added cobalt atom in borosilicate glass with B:Si = 4:15, charge +2, mean over cells' lowest sites | r²SCAN (remark: this method missed its lab check; the glass is a bond-switching model) | distance from Co to its nearest atom 2.04 Å
cubic Cu (Fm-3m), Co_Cu at the 60° 1/2⟨110⟩ dislocation, Burgers vector 1/2⟨110⟩, line along ⟨110⟩, glide plane (111), one defect per 7.6 Å of line | PBEsol | distance from Co to its nearest atom (at the core) 2.45 Å | Löwdin charge of Co (at the core) -0.04 e | Hirshfeld moment of Co (at the core) 1.01 μB | distance of its best site from the core's centre 5.4 Å | excess Voronoi volume of its best site in the clean core -2.0 %
cubic Si (Fd-3m), substitutional Co on the Si site at the interstitial-type Frank partial dislocation, Burgers vector 1/3⟨111⟩, line along ⟨110⟩, fault plane (111), core structure: 5/7 ring, with every atom fourfold, one defect per 15.4 Å of line | r²SCAN | distance from Co to its nearest atom (at the core, charge 0) 2.16 Å | Löwdin charge of Co (at the core, charge 0) 0.48 e | Hirshfeld moment of Co (at the core, charge 0) 0.70 μB | distance of its best site from the core's centre (charge 0) 0.8 Å | excess Voronoi volume of its best site in the clean core (charge 0) -3.9 %
Co atom dissolved interstitially in amorphous SiOCN with 11% H content, charge +1, mean over cells' lowest sites | r²SCAN (remark: this method missed its lab check; the glass is a bond-switching model) | distance from Co to its nearest atom 2.03 Å
Ir (Fm-3m), Co on Ir's site at the 1/2⟨110⟩ 60° dislocation, Burgers vector 1/2⟨110⟩, line along ⟨110⟩, glide plane (111), one defect per 8.1 Å of line | PBEsol | distance from Co to its nearest atom (in the bulk) 2.68 Å | Löwdin charge of Co (in the bulk) 0.37 e | Hirshfeld moment of Co (in the bulk) 1.01 μB